Calculated properties

Formula, Symmetry, Case, Theory, Remark, Electron affinity [eV], measured
SnSi2, P3m1, "(11-20) surface, 4.1 Å film, hydrogen-capped", HSE06@PBE, -, 2.72, -
cubic diamond (carbon), -, "(1 1 1) facet, H-terminated 10.3 Å slab", PBEsol, -, 0.79, -
double perovskite MgLa2TiO6, -, "(0 1 0) facet, 5.6 Å slab", revPBE, -, 1.58, -
ordered GaP0.5Sb0.5, R3m, "(11-20) facet, 8.3 Å slab", PBE, -, 3.93, -
CaFCl, P6_3/mmc, "(11-20) facet, 7.9 Å slab", PBE+D3(BJ), -, 1.18, -
ordered LiBiSe1.5S0.5, Imm2, "(1 0 0) facet, 5.6 Å slab", LDA, -, 4.19, -
KMgSb, P4/nmm, "(100) surface, 9.7 Å film", HSE06@PBE, -, 2.38, -
hexagonal gallium phosphide, -, "(11-20) facet, 3.8 Å slab", RPBE+D3, -, 3.52, "GaP (cubic, F-43m): electron affinity 4 eV"
SiC (silicon carbide), P-6m2, "(11-20) facet, 6.2 Å slab", PBE, -, 4.36, "SiC (4H, P63mc): electron affinity 3.55 eV"
Sc2S3, C2/m, "(010) surface, 10.9 Å film", vdW-DF-cx, -, 4.01, -
ordered PbS0.5Se0.5, P4/mmm, "(1 1 0) facet, 12.0 Å slab", SCAN, -, 3.35, -
In3Al2NAs4, R3m, "(0 1 0) facet, 8.1 Å slab", PBEsol, -, 4.41, -
InN (indium nitride), -, "(11-20) facet, 3.6 Å slab", PBE, -, 4.39, InN (P63mc): electron affinity 5.8 eV
LiAgCl2, P4/mmm, "(1 1 0) facet, 13.3 Å slab", RPBE, -, 3.26, -
Sc4InN5, C2/m, "(110) surface, 12.1 Å film", PBE, -, 2.99, -
SrHfO3, Pnma, "(100) surface, 5.8 Å film", LDA, -, 1.52, -
1T-SnSe2, P-3m1, "sheet, 5 layers", PBE+D3(BJ), -, 5.29, SnSe2 (P-3m1): electron affinity 5.18 eV (n-type)
w-boron nitride, -, "(10-10) facet, 6.6 Å slab", HSEsol, -, 0.98, "BN (cubic, F-43m): electron affinity -0.3 eV"
ordered Sc0.5Al0.5N, Pna2_1, "(0 1 0) facet, 13.7 Å slab", HSE06, -, 1.65, -
ordered In0.5Ga0.5Te0.25Se0.75, -, nanosheet, PBE, doubtful, 3.97, -
Mo3S4Se2, -, "iodine-on-sulfur substitution (I(S)) (site 3 of 4) in a sheet, sublattice concentration 1/12", r²SCAN+D3(BJ), doubtful, 3.95, -
B3SbAs2, Imm2, "(0 1 0) facet, 20.9 Å slab", SCAN, -, 4.68, -
LuScNi2Sb2, R3m, "(11-20) facet, 4.3 Å slab", r2SCAN, -, 3.30, -
2H epsilon-gallium selenide, -, "nanosheet, 3 ML", LDA, -, 4.50, GaSe (phase not stated): electron affinity 3.35 eV
perovskite sodium antimonate, Pnma, "(1 0 0) facet, 11.0 Å slab", r2SCAN, -, 5.04, -
rock-salt potassium fluoride, -, "(1 1 0) facet, 9.4 Å slab", r²SCAN+D3(BJ)-ATM, -, 0.45, -
ordered GaTe0.5Se0.5, P3m1, "nanosheet, 2 ML", PBE+D3, doubtful, 4.51, -
ZrSnS4, -, sheet, HSE06, -, 6.05, -
Mo2SeS3, Cm, "sheet, 1 layer", rev-vdW-DF2, -, 4.22, -
ordered Sn0.5Ge0.5O2, Cmmm, "(0 1 0) facet, 13.3 Å slab", PBE, -, 6.57, -
Nb2O5 (niobium pentoxide), Pmmn, "(0 1 0) facet, 6.4 Å slab", PBEsol, -, 3.97, Nb2O5 (phase not stated): electron affinity 4.33 eV
moganite (silica), C2/c, "(0 0 1) facet, 10.3 Å slab", HSE06@PBE, -, 4.09, SiO2 (phase not stated): electron affinity 0.9 eV